DFT results

## monoclinic O8 Si3 Ti1 (space group C2/m, monoclinic)
DD-r²SCANH results
calculated smallest direct gap: 4.350 eV